When Sr5W3O14 [Cc] is calculated with DFT-r2SCAN, the effective mass of electrons along the crystallographic a axis is 1.2 m₀, the electron effective mass along [010] is 1.3 m₀ and the electron effective mass along the c axis is 19 m₀. We ran r2SCAN+rVV10 on KTl5Br6 [C2/m] and found that its conduction-band effective mass at 28° from the c axis is 0.38 m₀, its conduction-band effective mass 28° off the bc-plane normal is 0.41 m₀ and its electron effective mass along [010] is 0.42 m₀. When RhAsTe [Pca2_1] is calculated with DFT-r2SCAN, the effective mass of electrons along the crystallographic a axis is 1.2 m₀, the electron effective mass along [010] is 1.3 m₀ and the electron effective mass along the c axis is 1.5 m₀. When CdZnCo2F8 [Cmmm] is calculated with r2SCAN+U, the electron effective mass along the c axis is 0.48 m₀, the electron effective mass along [010] is 0.50 m₀ and the effective mass of electrons along the crystallographic a axis is 0.52 m₀. We ran r2SCAN+rVV10 on K2CaYbSb2 [P-4m2] and found that its effective mass of conduction electrons within the a–b plane is 0.77 m₀ and its electron effective mass along the c axis is 0.55 m₀. When CsHgAl2I8 [P-3] is calculated with r2SCAN+rVV10, the effective mass of conduction electrons within the a–b plane is 2.3 m₀ and the electron effective mass along the c axis is 21 m₀. We ran r2SCAN+rVV10 on C23H27BrO4 [P1] and found that its effective mass of electrons along the crystallographic a axis is 2.9 m₀. When BiPtSbO6 [P-31c] is calculated with DFT-r2SCAN, the effective mass of conduction electrons within the a–b plane is 1.1 m₀ and the electron effective mass along the c axis is 0.65 m₀. We ran r2SCAN+U on La3MoO7 [P212121] and found that its electron effective mass along [010] is 2.5 m₀ and its effective mass of electrons along the crystallographic a axis is 38 m₀. When Sr3Ac2UN6 [C2/m] is calculated with DFT-r2SCAN, the effective mass of electrons at an angle of 8° to [101] is 2.3 m₀, the electron effective mass along [010] is 2.8 m₀ and the effective mass of electrons at an angle of 7° to [10−1] is 3.4 m₀. When Hg2OsF8 [P-1] is calculated with DFT-r2SCAN, the effective mass of electrons at an angle of 12° to the crystallographic a axis is 0.81 m₀, the effective electron mass along a direction 6° from [010] is 1.1 m₀ and the electron effective mass at 10° from c* is 1.1 m₀. We ran r2SCAN+rVV10 on Sc2S2BrCl [Pmm2] and found that its electron effective mass along [010] is 1.5 m₀, its effective mass of electrons along the crystallographic a axis is 1.8 m₀ and its electron effective mass along the c axis is 2.6 m₀. We ran DFT-r2SCAN on BaAg2GeF8 [P2/m] and found that its electron effective mass at 5° from c* is 0.51 m₀, its electron effective mass along [010] is 0.52 m₀ and its effective mass of electrons at an angle of 5° to the crystallographic a axis is 0.62 m₀. We ran DFT-r2SCAN on CdBeS2 [Pna2_1] and found that its electron effective mass along [010] is 0.28 m₀, its electron effective mass along the c axis is 0.28 m₀ and its effective mass of electrons along the crystallographic a axis is 0.39 m₀. When C10H4CuN5O2 [P-1] is calculated with r2SCAN+rVV10, the conduction-band effective mass 6° off the bc-plane normal is 1.4 m₀, the effective mass of electrons at an angle of 21° to [01−1] is 2.2 m₀ and the effective electron mass along a direction 19° from [010] is 12 m₀. When Na3PuBr7 [Cm] is calculated with r2SCAN+rVV10, the electron effective mass at 14° from c* is 6.0 m₀, the electron effective mass along [010] is 15 m₀ and the effective mass of electrons at an angle of 14° to the crystallographic a axis is 29 m₀.